First-principles data

pristine Co(0001), surface Co atom (bonded to 9 Co, and to C of the adsorbate; 0.1 Å above the adsorbate-free surface's top heavy atom; one of 2 alike) beside intact adsorbed aniline, adsorbed at an areal density of 1.19/nm² by RPBE ΔSCF on r2SCAN+rVV10 geometries (remark: its lab check passed, but had no case like this; about the mean of a spin-split line) → Co 2p3/2 binding energy shift relative to the substrate peak -0.13 eV
CoSi2(111) without adsorbates, its outer trilayer consisting of one Co plane between two Si planes, surface Co atom (bonded to 7 Si, and to B of the adsorbate; 0.5 Å below the adsorbate-free surface's top heavy atom) beside reacted BCl3 (split into BCl2 (on Co and Si) and Cl (on Co and Si)), adsorbed at an areal density of 0.91/nm² by PBEsol ΔSCF on r2SCAN+rVV10 geometries (remark: its lab check passed, but had no case like this; other products may be lower) → Co 2p3/2 binding energy shift relative to the substrate peak 0.26 eV